Within r2SCAN+SOC, CoGdTeO₆ [P3̄1c] is found to have an orbital moments (spins along c, Gd) of 0.015 μB and an orbital moments (spins along [1 −1 0], Gd) of 0.017 μB.